Computed values

zinc-blende GeSi (F-43m), Ru on Ge's site, ordered model, neutral
functional: r²SCAN
shortest Ru–Si distance around Ru (×4): 2.32 angstrom
k<sub>stretch</sub>(Ru–Si) for the 4 nearest Si atoms: 10.1 eV/Å²

4H-SiC (P6<sub>3</sub>mc), Ru substituting for C, 4H polytype, quasi-cubic (k) C site, neutral
functional: r²SCAN
shortest Ru–Si distance around Ru (×4): 2.16 angstrom
k<sub>stretch</sub>(Ru–Si) for the 4 nearest Si atoms: 20.1 eV/Å²